Calculated properties

Calculations on a missing Ga atom near the Al2O3/Ga-terminated GaAs(001) interface (site 3.2 Å inside GaAs from interface 1, where the upper (001) face of GaAs, terminated by cations, meets Al2O3, with 4 As nearest neighbours) with HSE06 (remark: one site in one model) yield a net spin moment (charge state 0) of 1 μB, a shortest distance across the vacancy, As-As (charge state 0) of 2.53 Å and a largest Hirshfeld spin of one atom, on As (charge state 0) of 0.26 μB.

With optB88-vdW//rev-vdW-DF2, we obtain for an adlayer of ZrCp on Al-terminated D023-ZrAl3(110) (in-plane cell area 2.45 nm²) (remark: not checked against measurements; a forced packing, past saturation) a mean formation energy per adsorbate (4.9 per nm², against Zr(s), CH4(g) and H2(g)) of 4.53 eV.

With PBEsol on r2SCAN geometries, we obtain for Na diffusion via vacancies in hexagonal Ti (No. 194) (substitutional on the Ti site, paired with V_Ti) (remark: not checked against measurements; a structure wasn't relaxed in its final electronic state) a migration barrier (in all three dimensions) of 0.69 eV, a top of the highest hop in which the guest moves (above the lowest guest-vacancy pair) of 0.14 eV and a solute-vacancy binding energy (positive if they attract) of 0.37 eV.

With DD-PBE0 on r2SCAN geometries, we obtain for an excess Ru atom in non-crystalline As2Se3 (defect charge +1, E_F at mid-gap, mean over cells (lowest-energy site in each)) (remark: not checked against measurements; a learned potential made the glass; the guest binds to a flaw of the glass in some cells) a solution energy (against a free Ru atom) of -5.88 eV.

With PBEsol, we obtain for randomly placed Ta atoms on Ti sites in TiSi2 (Fddd) (6.2 per 100 lattice sites, or 19% of the Ti sites) a root-mean-square displacement of the atoms from their lattice sites of 0.02 Å and a largest principal strain against the perfect crystal at equal volume (in any cell, uncertain by up to 2 points) of 0.1 %.

Calculations on the reaction N-TiBr3* + NH3 → N-TiBr2(NH2)* + HBr (co-reactant's ligand exchange; following N-H* + TiBr4 → N-TiBr3* + HBr; the grafted Ti is bonded to one N and two NH of the surface) on TiN(111), with a full layer of NH in the places of the next N (0.93 nm² cell) with rev-vdW-DF2//r2SCAN+rVV10 (remark: r2SCAN+rVV10 missed its lab check on barriers; a higher saddle may lie on the way; a lower path may exist) yield an activation barrier (from the adsorbed state) of 1.68 eV, a transition-state energy (relative to the separated reactants) of 1.01 eV, a reverse barrier (from the adsorbed products) of 0.08 eV and an overall barrier (largest rise from any state to a later one, desorption included) of 1.83 eV.

Calculations on Pca2₁ ZrO2 with 6.25% Nd on cation sites, compensated by vacancies on 1.56% of O sites ((111) film, +2% epitaxial strain, one Zr30Nd2O63 SQS supercell) with PBEsol (remark: not checked against measurements) yield a lattice constant a of 5.317 Å, a lattice constant b of 5.117 Å and a lattice constant c of 5.140 Å.

Calculations on a Cu atom (in C5H12CuSi; bonded to 2 C, and to 2 O of the surface) of the adsorbed product of the step O-H* + Cu(hfac)(vtms) → O-Cu(vtms)* + Hhfac (vtms = vinyltrimethylsilane) on hydroxylated monoclinic HfO2(-111) surface (2.3 terminal OH/nm², 2.3 bridging OH/nm²) (adsorbate coverage of 0.76 per nm²) with PBEsol ΔSCF on r2SCAN+rVV10 geometries (remark: not checked against measurements; the product may have lower forms; less sure for a transition metal in a compound) yield a core-level Cu 2p3/2 binding-energy shift (relative to Cu bonded to 2 O and 2 C in gaseous Cu(hfac)(vtms)) of -1.22 eV.